Simulation summary

[PBEsol] monoclinic Ca2Pd6Ga (C2/m): DOS within ~0.2 eV of E_F = 0.383 states/eV per atom, G_VRH = 37.05 GPa, E_VRH = 100.4 GPa, isotropic Poisson ratio (VRH) = 0.354, polycrystalline P-wave velocity = 4.461 km s⁻¹, transverse wave speed c_T in a polycrystalline solid = 2.119 km s⁻¹
[PBEsol] PrCu9Cd2 (P4/mbm), (100) surface, 4.2 Å film: DOS within ~0.2 eV of E_F = 1.037 states/eV per atom, near-E_F spin polarization = 57.55 %, max. atomic spin moment m_s = 2.082 Bohr magnetons
[WC] tetragonal PtHg (P4/mmm): DOS within ~0.2 eV of E_F = 0.271 states/eV per atom, average band velocity magnitude at E_F = 10.38 10⁵ m/s
[vdW-DF-cx] monoclinic FePd2Ni6 (100) (C2/m), 10.2 Å slab: DOS within ~0.2 eV of E_F = 1.305 states/eV per atom, near-E_F spin polarization = -77.32 %, max. atomic spin moment m_s = 2.838 Bohr magnetons